Calculated properties

r2SCAN run on amorphous In-Ga-Zn oxide (In:Ga:Zn = 5:1:6), Zn atom (bonded to 4 O at 1.98 to 2.00 Å), defect-free, quenched sample 7 (remark: such values missed their lab check; a learned potential made the glass) finished: quadrupole coupling C_Q of ⁶⁷Zn = -12.8 MHz, field-gradient asymmetry η = 0.86
LAK on r2SCAN geometries run on amorphous In-Zn-O with In:Zn = 1:5, Zn atom (bonded to 4 O; to 5 O without the defect; 2.47 Å from the defect) at interstitial H (charge -1; as a hydroxyl; nearest metals Zn at 2.3 Å, Zn at 2.3 Å, Zn at 2.5 Å, Zn at 2.5 Å and In at 2.6 Å) (remark: such values missed their lab check; a learned potential made the glass; it may ionize in a larger cell; metals trap two of the electrons, and in HSE06 such forms are almost never as stable as charge +1) finished: quadrupole coupling C_Q of ⁶⁷Zn = -25.1 MHz
HSE06 on r2SCAN geometries run on amorphous Ga-Zn oxide (Ga:Zn = 1:2), Zn atom (bonded to 4 O at 1.92 to 2.10 Å) (the lower in coupling of 2 such), defect-free, quenched sample 6 (remark: such values missed their lab check; a learned potential made the glass) finished: quadrupole coupling C_Q of ⁶⁷Zn = -12.5 MHz
r2SCAN run on amorphous Ga-Zn-O with Ga:Zn = 2:1, Zn atom (bonded to 4 O; 3.48 Å from the defect) at an O vacancy holding one H (charge +1; as H on metal; the missing O was bonded to 2 Ga and 1 Zn; nearest metals Ga at 1.6 Å, Zn at 1.9 Å, Ga at 2.1 Å, Zn at 3.4 Å and Zn at 3.7 Å) (remark: such values missed their lab check; a learned potential made the glass) finished: quadrupole coupling C_Q of ⁶⁷Zn = 36.0 MHz, field-gradient asymmetry η = 0.62
HSE06 on r2SCAN geometries run on amorphous In-Zn-O with In:Zn = 1:2, Zn atom (bonded to 4 O at 1.93 to 2.00 Å), defect-free, quenched sample 3 (remark: such values missed their lab check; a learned potential made the glass) finished: quadrupole coupling C_Q of ⁶⁷Zn = 17.6 MHz
HSE06 on r2SCAN geometries run on amorphous Ga-Zn-O with Ga:Zn = 1:5, Zn atom (bonded to 4 O; 3.34 Å from the defect) at an O vacancy holding one H (charge +1; as H on metal; the missing O was bonded to 1 Ga and 3 Zn; nearest metals Zn at 1.7 Å, Zn at 2.1 Å, Zn at 2.2 Å, Ga at 3.0 Å and Zn at 3.4 Å) (remark: such values missed their lab check; a learned potential made the glass; the sign means little, as η is near 1) finished: quadrupole coupling C_Q of ⁶⁷Zn = 21.1 MHz
HSE06 on r2SCAN geometries run on amorphous In-Ga-Zn oxide (In:Ga:Zn = 1:1:2), Zn atom (bonded to 4 O; 3.94 Å from the defect) at an O vacancy (charge 0; the missing O was bonded to 2 In and 1 Ga; nearest metals Ga at 1.5 Å, In at 1.7 Å, In at 2.2 Å, Ga at 3.3 Å and Ga at 3.5 Å) (remark: such values missed their lab check; a learned potential made the glass) finished: quadrupole coupling C_Q of ⁶⁷Zn = 19.5 MHz
r2SCAN run on amorphous Ga-Zn-O with Ga:Zn = 1:1, Zn atom (bonded to 3 O at 1.88 to 1.93 Å), defect-free, quenched sample 3 (remark: such values missed their lab check; a learned potential made the glass) finished: quadrupole coupling C_Q of ⁶⁷Zn = 53.0 MHz, field-gradient asymmetry η = 0.28
HSE06 on r2SCAN geometries run on a-In–Ga–Zn–O with cation ratio In:Ga:Zn = 1:3:6, Zn atom (bonded to 4 O; 3.97 Å from the defect) at interstitial H (charge -1; as a hydroxyl; nearest metals Zn at 2.6 Å, Zn at 2.7 Å, Zn at 2.9 Å, Ga at 3.0 Å and In at 3.2 Å) (remark: such values missed their lab check; a learned potential made the glass; it may ionize in a larger cell; metals trap two of the electrons, and in HSE06 such forms are almost never as stable as charge +1) finished: quadrupole coupling C_Q of ⁶⁷Zn = 27.9 MHz
r2SCAN run on amorphous In-Ga-Zn oxide (In:Ga:Zn = 1:3:2), Zn atom (bonded to 4 O at 1.92 to 2.12 Å), defect-free, quenched sample 6 (remark: such values missed their lab check; a learned potential made the glass) finished: quadrupole coupling C_Q of ⁶⁷Zn = 31.3 MHz, field-gradient asymmetry η = 0.59
HSE06 on r2SCAN geometries run on amorphous Ga-Zn oxide (Ga:Zn = 5:1), Zn atom (bonded to 4 O at 1.98 to 2.02 Å), defect-free, quenched sample 8 (remark: such values missed their lab check; a learned potential made the glass) finished: quadrupole coupling C_Q of ⁶⁷Zn = 17.3 MHz
r2SCAN run on amorphous In-Zn-O with In:Zn = 1:3, Zn atom (bonded to 4 O; 2.40 Å from the defect) at interstitial H (charge +1; as a hydroxyl; nearest metals Zn at 2.4 Å, In at 2.5 Å, Zn at 2.5 Å, In at 2.6 Å and Zn at 3.0 Å) (remark: such values missed their lab check; a learned potential made the glass) finished: quadrupole coupling C_Q of ⁶⁷Zn = -29.7 MHz, field-gradient asymmetry η = 0.22